Computed values

formula, symmetry, system, method, result
LiAuS₂, P-1, "ordered, space group P-1, 64% unlike pairs", HSE06@PBE, calculated VBM–CBM gap 1.76 eV
Ga₂Al₂Sb₃As, C2, -, PET-OMat-S (machine-learned potential), E_f -0.20 eV/atom